First-principles data

Calculations on amorphous Si74Al18La8 oxide with HSE06 hybrid DFT (remark: a learned potential made the glass) yield a calculated gap with tail states of 5.755 eV. Calculations on amorphous Si$_{0.63}$Sc$_{0.3}$Ti$_{0.07}$O$_{0.964}$N$_{0.591}$ with HSE06 hybrid DFT (remark: a learned potential made the glass) yield a calculated gap with tail states of 3.398 eV. Calculations on amorphous Al59Ta27Si14 oxide with HSE06 hybrid DFT (remark: a learned potential made the glass) yield a calculated gap with tail states of 4.863 eV. Calculations on amorphous Si65La35 oxynitride with 8% N with HSE06 hybrid DFT (remark: a learned potential made the glass) yield a calculated gap with tail states of 5.236 eV. Calculations on amorphous Si$_{0.95}$Y$_{0.05}$O$_{1.34}$N$_{0.423}$ with HSE06 hybrid DFT (remark: a learned potential made the glass) yield a calculated gap with tail states of 4.841 eV. With HSE06 hybrid DFT, we obtain for amorphous Si$_{0.7}$Y$_{0.3}$O$_{0.925}$N$_{0.617}$ (remark: a learned potential made the glass) a calculated gap with tail states of 4.321 eV. With HSE06 hybrid DFT, we obtain for amorphous (SiO$_2$)$_{0.663}$(La$_2$O$_3$)$_{0.124}$(SrO)$_{0.213}$ (remark: a learned potential made the glass) a calculated gap with tail states of 5.520 eV. Calculations on amorphous (Al$_2$O$_3$)$_{0.532}$(La$_2$O$_3$)$_{0.303}$(SiO$_2$)$_{0.165}$ with HSE06 hybrid DFT (remark: a learned potential made the glass) yield a calculated gap with tail states of 5.324 eV. Calculations on amorphous Si42Mg26Al25Ta7 oxide with HSE06 hybrid DFT (remark: a learned potential made the glass) yield a calculated gap with tail states of 5.468 eV. Calculations on amorphous Ta2O5 with r2SCAN meta-GGA (remark: a learned potential made the glass) yield a calculated gap with tail states of 3.78 eV. With HSE06 hybrid DFT, we obtain for amorphous Si63La37 oxynitride with 15% N (remark: a learned potential made the glass) a calculated gap with tail states of 4.772 eV. Calculations on amorphous Si$_{0.54}$Mg$_{0.4}$Ti$_{0.06}$O$_{1.067}$N$_{0.356}$ with HSE06 hybrid DFT (remark: a learned potential made the glass) yield a calculated gap with tail states of 3.760 eV. Calculations on amorphous Si$_{0.67}$Sr$_{0.16}$Ta$_{0.1}$Ti$_{0.07}$O$_{1.305}$N$_{0.39}$ with HSE06 hybrid DFT (remark: a learned potential made the glass) yield a calculated gap with tail states of 3.947 eV. Calculations on amorphous Si$_{0.75}$Ta$_{0.16}$Ti$_{0.09}$O$_{1.062}$N$_{0.679}$ with HSE06 hybrid DFT (remark: a learned potential made the glass) yield a calculated gap with tail states of 3.313 eV. With HSE06 hybrid DFT, we obtain for amorphous Si$_{0.54}$Sr$_{0.37}$Y$_{0.09}$O$_{0.809}$N$_{0.517}$ (remark: a learned potential made the glass) a calculated gap with tail states of 3.862 eV. Calculations on amorphous Si$_{0.56}$Y$_{0.44}$O$_{1.145}$N$_{0.423}$ with HSE06 hybrid DFT (remark: a learned potential made the glass) yield a calculated gap with tail states of 4.504 eV. Calculations on amorphous Al$_{50}$N$_{50}$ with HSE06 hybrid DFT (remark: a learned potential made the glass) yield a calculated gap with tail states of 3.52 eV. Calculations on amorphous Si$_{0.66}$Al$_{0.34}$O$_{1.073}$N$_{0.505}$ with HSE06 hybrid DFT (remark: a learned potential made the glass) yield a calculated gap with tail states of 4.647 eV. With HSE06 hybrid DFT, we obtain for amorphous Y43Si38Al19 oxynitride with 10% N (remark: a learned potential made the glass) a calculated gap with tail states of 5.014 eV. Calculations on amorphous Si85Y15 oxynitride with 26% N with HSE06 hybrid DFT (remark: a learned potential made the glass) yield a calculated gap with tail states of 4.661 eV. With r2SCAN meta-GGA, we obtain for amorphous Si61La23Al16 oxide (remark: a learned potential made the glass) a calculated gap with tail states of 4.265 eV. Calculations on amorphous Si65Ta26Al9 oxynitride with 11% N with HSE06 hybrid DFT (remark: a learned potential made the glass) yield a calculated gap with tail states of 3.957 eV. With HSE06 hybrid DFT, we obtain for amorphous (Y$_2$O$_3$)$_{0.274}$(SiO$_2$)$_{0.471}$(MgO)$_{0.255}$ (remark: a learned potential made the glass) a calculated gap with tail states of 5.581 eV. Calculations on amorphous Si70Mg30 oxide with HSE06 hybrid DFT (remark: a learned potential made the glass) yield a calculated gap with tail states of 5.504 eV. With HSE06 hybrid DFT, we obtain for amorphous (Al$_2$O$_3$)$_{0.405}$(SiO$_2$)$_{0.473}$(La$_2$O$_3$)$_{0.122}$ (remark: a learned potential made the glass) a calculated gap with tail states of 5.830 eV. With HSE06 hybrid DFT, we obtain for amorphous Si67La25Ta8 oxide (remark: a learned potential made the glass) a calculated gap with tail states of 5.528 eV. Calculations on amorphous (SiO$_2$)$_{0.587}$(MgO)$_{0.326}$(Al$_2$O$_3$)$_{0.087}$ with r2SCAN meta-GGA (remark: a learned potential made the glass) yield a calculated gap with tail states of 4.366 eV. With HSE06 hybrid DFT, we obtain for amorphous (SiO$_2$)$_{0.88}$(SrO)$_{0.12}$ (remark: a learned potential made the glass) a calculated gap with tail states of 5.815 eV. Calculations on amorphous Si80Al20 oxide with HSE06 hybrid DFT (remark: a learned potential made the glass) yield a calculated gap with tail states of 6.080 eV. Calculations on amorphous Si-Ta-O (cation ratio Si:Ta = 90:10) with r2SCAN meta-GGA (remark: a learned potential made the glass) yield a calculated gap with tail states of 4.609 eV. Calculations on amorphous (Al$_2$O$_3$)$_{0.333}$(SiO$_2$)$_{0.45}$(Ta$_2$O$_5$)$_{0.217}$ with HSE06 hybrid DFT (remark: a learned potential made the glass) yield a calculated gap with tail states of 4.912 eV. Calculations on amorphous (MgO)$_{0.64}$(SiO$_2$)$_{0.36}$ with r2SCAN meta-GGA (remark: a learned potential made the glass) yield a calculated gap with tail states of 4.096 eV.